1T-TiTe2 [P-3m1]; r2SCAN+SOC; density of electronic states g(E) within roughly 0.4 eV on either side of the Fermi level 0.474 states/eV per atom
tetragonal ScY₁₂La₃ [No. 123]; HSEsol; density of electronic states g(E) within roughly 0.4 eV on either side of the Fermi level 1.393 states/eV per atom
D019 Ti3In [P63/mmc], Na substituting for Ti, 16.7% Na; r²SCAN; density of electronic states g(E) within roughly 0.4 eV on either side of the Fermi level 1.234 states/eV per atom
alpha-molybdenum diboride [No. 191], chromium atom occupying a molybdenum lattice site, 1 in every 8 substituted; GGA-PBEsol; density of electronic states g(E) within roughly 0.4 eV on either side of the Fermi level 0.518 states/eV per atom; spin polarization near the Fermi level 6.73 %; maximum local spin moment 1.367 μB
YSc3Ni4 [R-3m], neutral Y vacancy, 32-atom cell; HSE; density of electronic states g(E) within roughly 0.4 eV on either side of the Fermi level 0.519 states/eV per atom
gamma titanium aluminide, nickel atom occupying an aluminum lattice site, 1 in every 16 substituted; r²SCAN; density of electronic states g(E) within roughly 0.4 eV on either side of the Fermi level 0.846 states/eV per atom
TaNiAl6 [C2]; TM; density of electronic states g(E) within roughly 0.4 eV on either side of the Fermi level 0.343 states/eV per atom
triclinic VTi₂HfSi₈ [No. 1], neutral titanium-site vacancy (site 2 of 2), 36 atoms per supercell; GGA-PBEsol; density of electronic states g(E) within roughly 0.4 eV on either side of the Fermi level 0.350 states/eV per atom
tetragonal Ir₄LaB₄ [No. 86], aluminum atom occupying a boron lattice site, 1 in every 16 substituted; HSE; density of electronic states g(E) within roughly 0.4 eV on either side of the Fermi level 0.192 states/eV per atom
triclinic InAuTe₄ [No. 2]; r²SCAN; density of electronic states g(E) within roughly 0.4 eV on either side of the Fermi level 0.379 states/eV per atom; GH 15.77 GPa; Hill Young's modulus EH 40.10 GPa; Voigt-Reuss-Hill Poisson ratio ν_VRH 0.271; longitudinal sound velocity vl (polycrystalline) 2.583 km/s; transverse sound velocity vt of the polycrystalline aggregate 1.447 km/s
Ag12InAl3 [P4/mmm], neutral Ag vacancy (site 2 of 5), 32-atom cell; GGA-PBEsol (remark: doubtful); density of electronic states g(E) within roughly 0.4 eV on either side of the Fermi level 0.331 states/eV per atom
orthorhombic AlPdPt₂ [No. 69], neutral platinum-site vacancy (12-fold site), 32 atoms per supercell; HSE; density of electronic states g(E) within roughly 0.4 eV on either side of the Fermi level 0.419 states/eV per atom